{"compound": "amorphous In-Ga-O with In:Ga = 1:5", "system": "Ga atom (bonded to 6 O; 3.67 Å from the defect) at an O vacancy holding one H (charge +1; as H on metal; the missing O was bonded to 1 In and 2 Ga; nearest metals Ga at 1.7 Å, Ga at 1.8 Å, In at 2.6 Å, Ga at 3.3 Å and In at 3.7 Å)", "method": "HSE06 on r2SCAN geometries", "remark": "such values missed their lab check; a learned potential made the glass", "⁷¹Ga quadrupolar coupling constant C_Q [MHz]": -31.7}
{"compound": "non-crystalline In–Ga–Zn oxide with [In]:[Ga]:[Zn] = 2:1:2", "system": "Ga atom (bonded to 5 O at 1.82 to 2.20 Å), defect-free, melt-quenched sample 7", "method": "r2SCAN with semicore states", "remark": "such values missed their lab check; a learned potential made the glass; the sign means little, as η is near 1", "⁷¹Ga quadrupolar coupling constant C_Q [MHz]": -15.3}
{"compound": "amorphous Ga-Zn oxide (Ga:Zn = 5:1)", "system": "Ga atom (bonded to 4 O at 1.81 to 1.86 Å), defect-free, quenched sample 3", "method": "r2SCAN with semicore states", "remark": "such values missed their lab check; a learned potential made the glass", "⁷¹Ga quadrupolar coupling constant C_Q [MHz]": 13.7}
{"compound": "non-crystalline In–Ga–Zn oxide with [In]:[Ga]:[Zn] = 1:4:1", "system": "Ga atom (neighbours O at 1.84, 1.85 and 1.85 Å; H at 1.54 Å; nearest metal Zn at 2.90 Å; 1.54 Å from the defect) at an O vacancy with one H 2.0 Å away (charge -1; as H on metal; the missing O was bonded to 1 In and 2 Ga; the metals nearest to the vacant site are Ga at 1.5 Å, In at 1.6 Å, Ga at 2.3 Å, Ga at 3.3 Å and Zn at 3.6 Å)", "method": "r2SCAN", "remark": "such values missed their lab check; a learned potential made the glass; metals trap two of the electrons, and in HSE06 such forms are almost never as stable as charge +1", "⁷¹Ga quadrupolar coupling constant C_Q [MHz]": 23.7, "EFG asymmetry parameter η": 0.89}
{"compound": "amorphous Ga-Zn oxide (Ga:Zn = 1:1)", "system": "Ga atom (bonded to 4 O at 1.80 to 1.88 Å), defect-free, quenched sample 3", "method": "LAK on r2SCAN geometries", "remark": "such values missed their lab check; a learned potential made the glass", "⁷¹Ga quadrupolar coupling constant C_Q [MHz]": 14.0}
{"compound": "amorphous Ga-Zn oxide (Ga:Zn = 2:1)", "system": "Ga atom (bonded to 4 O; 3.50 Å from the defect) at an O vacancy with one H 3.5 Å away (charge -1; as H on metal; the missing O was bonded to 2 Ga and 1 Zn; the metals nearest to the vacant site are Ga at 1.3 Å, Ga at 1.8 Å, Zn at 2.1 Å, Ga at 3.2 Å and Ga at 3.5 Å)", "method": "r2SCAN", "remark": "such values missed their lab check; a learned potential made the glass; metals trap two of the electrons", "⁷¹Ga quadrupolar coupling constant C_Q [MHz]": -14.6, "EFG asymmetry parameter η": 0.81}
{"compound": "non-crystalline In–Ga–Zn oxide with [In]:[Ga]:[Zn] = 1:3:6", "system": "Ga atom (bonded to 4 O; 2.89 Å from the defect) at interstitial H (charge +1; as a hydroxyl; nearest metals Ga at 2.2 Å, Zn at 2.3 Å, Zn at 2.3 Å, Zn at 2.7 Å and Zn at 2.8 Å)", "method": "LAK on r2SCAN geometries", "remark": "such values missed their lab check; a learned potential made the glass; includes a lasting rearrangement of the glass", "⁷¹Ga quadrupolar coupling constant C_Q [MHz]": -25.2}
{"compound": "non-crystalline In–Ga–Zn oxide with [In]:[Ga]:[Zn] = 1:3:2", "system": "Ga atom (bonded to 5 O; 3.06 Å from the defect) at interstitial H (charge -1; as H on metal; nearest metals Ga at 1.6 Å, Zn at 1.8 Å, Ga at 3.1 Å, In at 3.2 Å and Ga at 3.3 Å)", "method": "HSE06 on r2SCAN geometries", "remark": "such values missed their lab check; a learned potential made the glass; usually not the lowest form at this charge", "⁷¹Ga quadrupolar coupling constant C_Q [MHz]": -30.8}
{"compound": "non-crystalline In–Ga–Zn oxide with [In]:[Ga]:[Zn] = 2:1:3", "system": "Ga atom (bonded to 5 O; 2.34 Å from the defect) at interstitial H (charge -1; as a hydroxyl; nearest metals Ga at 2.3 Å, In at 2.7 Å, Zn at 2.7 Å, In at 2.9 Å and In at 3.0 Å)", "method": "HSE06 on r2SCAN geometries", "remark": "such values missed their lab check; a learned potential made the glass; the structure isn't a minimum in HSE06; it may ionize in a larger cell; metals trap two of the electrons, and in HSE06 such forms are almost never as stable as charge +1", "⁷¹Ga quadrupolar coupling constant C_Q [MHz]": -15.2}
{"compound": "amorphous In-Ga-Zn oxide (In:Ga:Zn = 2:3:1)", "system": "Ga atom (bonded to 4 O; 3.29 Å from the defect) at interstitial H (charge -1; as H on metal; nearest metals In at 1.7 Å, Zn at 2.7 Å, Zn at 2.9 Å, Ga at 3.3 Å and Ga at 3.8 Å)", "method": "HSE06 on r2SCAN geometries", "remark": "such values missed their lab check; a learned potential made the glass; usually not the lowest form at this charge; includes a lasting rearrangement of the glass", "⁷¹Ga quadrupolar coupling constant C_Q [MHz]": 8.8}
{"compound": "non-crystalline In–Ga–Zn oxide with [In]:[Ga]:[Zn] = 3:2:1", "system": "Ga atom (with a share of the trapped electrons; neighbours O at 1.89, 1.91 and 1.91 Å; nearest metal In at 2.68 Å; 1.81 Å from the defect) at an O vacancy holding one H (charge -1; as H on metal; the missing O was bonded to 1 In, 2 Ga and 1 Zn; nearest metals Ga at 1.8 Å, In at 1.9 Å, Ga at 2.3 Å, Zn at 2.3 Å and Ga at 3.5 Å)", "method": "LAK on r2SCAN geometries", "remark": "such values missed their lab check; a learned potential made the glass; metals trap two of the electrons, and in HSE06 such forms are almost never as stable as charge +1", "⁷¹Ga quadrupolar coupling constant C_Q [MHz]": -18.6, "EFG asymmetry parameter η": 0.43}
{"compound": "non-crystalline In–Ga–Zn oxide with [In]:[Ga]:[Zn] = 1:2:1", "system": "Ga atom (bonded to 6 O; to 5 O without the defect; 3.67 Å from the defect) at an O vacancy with one H 2.4 Å away (charge -1; as H on metal; the missing O was bonded to 3 Ga; the metals nearest to the vacant site are Ga at 1.4 Å, Zn at 2.0 Å, Ga at 2.3 Å, Zn at 3.0 Å and Ga at 3.2 Å)", "method": "HSE06 on r2SCAN geometries", "remark": "such values missed their lab check; a learned potential made the glass; metals trap two of the electrons, and in HSE06 such forms are almost never as stable as charge +1", "⁷¹Ga quadrupolar coupling constant C_Q [MHz]": 16.5}
{"compound": "non-crystalline In–Ga–Zn oxide with [In]:[Ga]:[Zn] = 3:1:1", "system": "Ga atom (bonded to 4 O at 1.79 to 1.87 Å), defect-free, melt-quenched sample 8", "method": "LAK on r2SCAN geometries", "remark": "such values missed their lab check; a learned potential made the glass", "⁷¹Ga quadrupolar coupling constant C_Q [MHz]": 12.7}
{"compound": "non-crystalline InGaZnO4 formed by cooling at 3 kelvin per picosecond", "system": "Ga atom (bonded to 4 O; 2.73 Å from the defect) at an O vacancy holding one H (charge -1; as H on metal; the missing O was bonded to 3 Ga; nearest metals Ga at 1.7 Å, Ga at 2.0 Å, Ga at 2.2 Å, Ga at 3.0 Å and Zn at 3.3 Å)", "method": "LAK on r2SCAN geometries", "remark": "such values missed their lab check; a learned potential made the glass; metals trap two of the electrons, and in HSE06 such forms are almost never as stable as charge +1", "⁷¹Ga quadrupolar coupling constant C_Q [MHz]": 24.0}
{"compound": "amorphous In-Ga-O with In:Ga = 2:1", "system": "Ga atom (bonded to 5 O; 2.81 Å from the defect) at an O vacancy holding two H (charge 0; as two H on metals; the missing O was bonded to 2 In and 2 Ga; nearest metals In at 1.9 Å, Ga at 2.1 Å, In at 2.1 Å, Ga at 2.9 Å and Ga at 3.4 Å)", "method": "LAK on r2SCAN geometries", "remark": "such values missed their lab check; a learned potential made the glass; includes a lasting rearrangement of the glass", "⁷¹Ga quadrupolar coupling constant C_Q [MHz]": -20.9}
{"compound": "amorphous In-Ga oxide (In:Ga = 1:1)", "system": "Ga atom (bonded to 5 O; 2.92 Å from the defect) at interstitial H (charge -1; as H on metal; nearest metals In at 1.8 Å, Ga at 2.9 Å, Ga at 3.0 Å, Ga at 3.2 Å and Ga at 3.3 Å)", "method": "LAK on r2SCAN geometries", "remark": "such values missed their lab check; a learned potential made the glass; usually not the lowest form at this charge", "⁷¹Ga quadrupolar coupling constant C_Q [MHz]": 17.3}
{"compound": "glassy Ga2O3", "system": "Ga atom (bonded to 4 O at 1.81 to 1.92 Å), defect-free, melt-quenched sample 5", "method": "r2SCAN with semicore states", "remark": "such values missed their lab check; a learned potential made the glass; the sign means little, as η is near 1", "⁷¹Ga quadrupolar coupling constant C_Q [MHz]": 22.9}
{"compound": "amorphous In-Ga oxide (In:Ga = 1:2)", "system": "Ga atom (bonded to 5 O; 2.82 Å from the defect) at interstitial H (charge -1; as H on metal; nearest metals Ga at 1.5 Å, In at 2.7 Å, Ga at 2.8 Å, Ga at 3.5 Å and Ga at 3.6 Å)", "method": "r2SCAN", "remark": "such values missed their lab check; a learned potential made the glass; usually not the lowest form at this charge; includes a lasting rearrangement of the glass", "⁷¹Ga quadrupolar coupling constant C_Q [MHz]": 16.4, "EFG asymmetry parameter η": 0.62}
{"compound": "amorphous In-Ga oxide (In:Ga = 3:1)", "system": "Ga atom (neighbours O at 1.82, 1.85 and 1.86 Å; H at 1.56 Å; nearest metal Ga at 3.02 Å; 1.56 Å from the defect) at an O vacancy holding one H (charge +1; as H on metal; the missing O was bonded to 2 In and 2 Ga; nearest metals Ga at 1.9 Å, In at 2.3 Å, Ga at 2.4 Å, In at 2.5 Å and Ga at 3.4 Å)", "method": "r2SCAN", "remark": "such values missed their lab check; a learned potential made the glass; the structure isn't a minimum in HSE06; includes a lasting rearrangement of the glass", "⁷¹Ga quadrupolar coupling constant C_Q [MHz]": 17.4, "EFG asymmetry parameter η": 0.80}